Computed values

r²SCAN, of the electrons alone, at long wavelengths gives AlAc2LuO6 (space group Fm-3m) a refractive index of 2.100 and a birefringence of 0.000. r²SCAN, of the electrons alone predicts that paraelectric SbSI has a refractive index of 3.009 and a birefringence of 0.952. Experimentally, SbSI (phase not stated) has a refractive index of 2.7 (least principal value). r²SCAN, of the electrons alone, at long wavelengths gives cubic perovskite CaCsF3 (space group Pm-3m) a refractive index of 1.510 and a birefringence of 0.000. r²SCAN, of the electrons alone gives Cu2SiSe3 (space group Cc) a refractive index of 3.213 and a birefringence of 0.243.